zinc-blende GaSb [F-43m], Ni on Ga's site by DD-RSH-CAM (remark: this charge state isn't settled) => nearest-neighbour Ni–Sb distance, charge state -1 2.62 angstrom, Ni off-site displacement, q = -1 0.07 angstrom